H<sub>2</sub>Se on (2×1) Si<sub>0.5</sub>Ge<sub>0.5</sub>(100) with the dimer dangling bonds saturated by hydrogen, one H per dimer atom (not dissociated, surface concentration 0.82E14 cm-2) was studied in r²SCAN+rVV10 (remark: one random arrangement of the alloy), where its minimum nonbonded Se(ads)···H(surf) distance equals 2.83 Å and its largest change in selenium-hydrogen bond length on adsorption equals 0.004 Å.